Within r²SCAN+rVV10, C8H6F8N4O8 in P21/c is found to have a C 2p orbital occupancy per atom of 1.9, a barycentre of the filled part of the C 2p band referenced to the valence band edge E_v of -6.16 eV, a H 1s orbital occupancy per atom of 0.6, a barycentre of the filled part of the H 1s band referenced to the valence band edge E_v of -5.92 eV, an O 2p orbital occupancy per atom of 4.4 and a barycentre of the filled part of the O 2p band referenced to the valence band edge E_v of -2.81 eV.